First-principles data

- monoclinic HgZn$_2$Te$_3$ [Cc], Al$_{\mathrm{Zn}}$, 4a (0.0, 0.42, 0.0), allowed μ$_i$ giving the lowest defect ΔH$_f$: r2SCAN+rVV10 with HSE06 band edges midgap formation energy 0.25 eV
- BaSrCuO3 [C2/m], (100) surface, ending in BaSrO2 over Cu2O2, from the bulk band edges: HSE06 EA 0.71 eV
- tetragonal AgCuZnSnTe$_4$ [I$\bar{4}$], V$_{\mathrm{Ag}}$: r2SCAN+rVV10 with HSE06 band edges (-1/0) acceptor level above the valence band 0.06 eV, (-1/0) acceptor level below the conduction band 0.38 eV
- orthorhombic barium hydroxybromide [Pnma], (101) surface plane, terminated by Br over H, from the bulk band edges: HSE06 ionization potential 6.95 eV
- tetragonal ordered Ga$_{0.5}$Al$_{0.5}$Sb [P$\bar{4}$m2], (112) surface plane, terminated by GaAlSb$_2$ over GaAlSb$_2$, from the bulk band edges: HSE06 ionization potential 5.01 eV
- tetragonal Cu$_3$Ag [P4/mmm], dilute Y impurity: r²SCAN (remark: it replaces Ag) enthalpy of solution at saturation 1.22 eV, misfit volume ΔV 10.5 Å³ per solute atom
- monoclinic Ba$_2$LaTaO$_6$ [P2$_1$/c], K$_{\mathrm{Ba}}$: r2SCAN with HSE06 band edges (0/+1) donor level above the valence band 0.80 eV, (0/+1) donor level below the conduction band 4.30 eV, (-1/0) acceptor level above the valence band 0.90 eV, (-1/0) acceptor level below the conduction band 4.19 eV
- Zr2NiAl3 [R-3m], (01-12) surface, ending in half a plane of Al over Zr: r²SCAN shift of the outer Al atoms toward the vacuum, relative to the slab midplane -0.12 Å